O interstitial near the amorphous Al$_{2}$O$_{3}$/amorphous In$_{3}$GaZn$_{2}$O$_{8}$ interface, interface 2, 6.2 Å into a-In$_{3}$GaZn$_{2}$O$_{8}$, bonds to 1 In + 2 O (q = +2) and to 2 In + 1 Zn (q = -2) by DFT-HSE06 (remark: one site in one model; a metastable level; the glass itself may hold the carrier; the defect moves or rebonds away from this site; not converged with the cell's size; its depth differs with its charge; this method missed its lab check) → transition level above valence band of amorphous In3GaZn2O8 (-1/-2) 1.39 eV, transition level below conduction band of amorphous In3GaZn2O8 (-1/-2) 0.87 eV, transition level above valence band of amorphous Al2O3 (-1/-2) 1.86 eV, transition level below conduction band of amorphous Al2O3 (-1/-2) 3.58 eV